Computed values

Q: What does r²SCAN with semicore states give for an O atom (bonded to 2 Ga and 2 Zn at 1.92 to 2.07 Å) in a-Ga-Zn-O (cation ratio Ga:Zn = 1:2) (defect-free, quenched sample 7) (remark: such values missed their lab check; a learned potential made the glass)?
A: The quadrupole coupling C_Q of ¹⁷O is -2.67 MHz.

Q: What does LAK on r²SCAN geometries give for an O atom (bonded to 1 In, 1 Ga and 2 Zn; 2.69 Å from the defect) at an O vacancy holding two H (charge +2; as one H on metal and a hydroxyl; the missing O was bonded to 3 In and 1 Zn; nearest metals In at 2.1 Å, In at 2.3 Å, Zn at 2.3 Å, In at 2.6 Å and Ga at 3.3 Å) in a-In–Ga–Zn–O with cation ratio In:Ga:Zn = 4:1:1 (remark: such values missed their lab check; a learned potential made the glass; the sign means little, as η is near 1)?
A: The quadrupole coupling C_Q of ¹⁷O is 2.58 MHz.